DFT results

## Ba2GeP2 (P21/c), Si incorporated on the P sublattice (SiP), at (0.24, 0.1, 0.67) on a 4e lattice site
r2SCAN+rVV10 with HSE06 band edges results
(+/0) charge transition level above the VBM: 0.11 eV
(+/0) charge transition level below the CBM: 0.83 eV
(0/−) charge transition level above the VBM: 0.49 eV
(0/−) charge transition level below the CBM: 0.45 eV

## diamond cubic Si (Fd-3m), C on Si's site next to N on Si's site
HSE06 results
pair binding energy for (C_Si–N_Si)^0 formed from C_Si^0 + N_Si^0 (positive means attraction): 0.56 eV
pair binding energy for (C_Si–N_Si)^- formed from C_Si^0 + N_Si^- (positive means attraction): 0.91 eV

## Ni2W(CN)8 (I4/mcm), (112) slab, 2 C termination above 2 N, from the bulk band edges
HSE06 results
electron affinity (EA): 3.30 eV

## La2SiO5 (C2/c), vacant O site (VO), 8f site, fractional coordinates 0.02, 0.09, 0.89
r2SCAN with HSE06 band edges results
remark: further charges may be stable
unpaired-spin count for q = +2: 0.00
unpaired-spin count for q = +1: 1
unpaired-spin count for q = 0: 0.00
unpaired-spin count for q = -1: 1
unpaired-spin count for q = -2: 0.00